| compound | method | density of electronic states g(E) within roughly 0.4 eV on either side of the Fermi level [states/eV per atom] | largest single-site spin moment (m$_{max}$) [μ_B] |
|---|---|---|---|
| cubic VO | LDA | 0.821 | 1.399 |